Simulation summary

Formula; System; Method; Remark; Result
the reaction HCOOH* → COOH* + H* on Ru(10-15) precovered with 1.2 dmpd per nm²; 1.69 nm² cell, dmpd: 2,4-dimethylpentadienyl; r2SCAN+rVV10//rev-vdW-DF2; the same calculation in rev-vdW-DF2 missed its lab check on clean surfaces' barriers; "activation barrier from the adsorbed reactant 0.43 eV; reverse activation barrier from the separately adsorbed products 1.05 eV"
reaction Mo(PhMe)2* → Mo(PhMe)* + PhMe* on Mo(110) precovered with 9.1 O per nm²; slab cell with a surface area of 1.75 nm²; r2SCAN+rVV10//rev-vdW-DF2; "the same calculation in rev-vdW-DF2 missed its lab check on clean surfaces' barriers; includes a transfer of charge that depends on the cell, and is probably overstated; the barrier may be too high, as the path starts above the reactants' lowest state; the path may rise further; only an estimate, as no saddle converged"; activation barrier from the adsorbed reactant 1.51 eV
loss of one H atom from adsorbed CHCCCHCHO to the Rh(100) surface, leaving CHCCCHCO* and H*; -; r2SCAN+rVV10//rev-vdW-DF2; the same calculation in rev-vdW-DF2 missed its lab check; activation barrier from the adsorbed reactant 0.35 eV
SiH2I(ads) → SiH2(ads) + I(ads) on CoSi2(110) with mixed Co/Si termination; -; rev-vdW-DF2; this method missed its lab check; activation barrier from the adsorbed reactant 0.04 eV
Ir(CH2CH)(C2H4)(acac)* → Ir(CH2CH)(C2H4)* + acac* on Ir(100); acac: acetylacetonate; r2SCAN+rVV10//rev-vdW-DF2; "the same calculation in rev-vdW-DF2 missed its lab check; the saddle has no imaginary mode on a rigid slab; the barrier may be too low, as DFT didn't follow the whole path"; activation barrier from the adsorbed reactant 0.71 eV